DFT results

| formula | space group | theory | compression modulus [GPa] |
|---|---|---|---|
| K18Ni10Sn11O40 | P1 | r2SCAN+U | 99 |